Calculated properties

ωB97M-V//ωB97X-D3(BJ) gives the gas-phase reaction e + YCl2I → YCl2 + I⁺ + 2e (remark: not checked against measurements; includes a large, rough spin-orbit shift) a thermochemical threshold energy at 0 K of 14.13 eV.
rev-vdW-DF2 gives atomic O adsorbed on Ir(111) precovered with 3.9 CH per nm² (1.03 nm² cell) (remark: this method missed its lab check on clean surfaces) a formation energy (against H2O(g) and H2(g)) of 0.69 eV and a change in adsorption energy from the clean surface (positive if weaker) of 0.25 eV.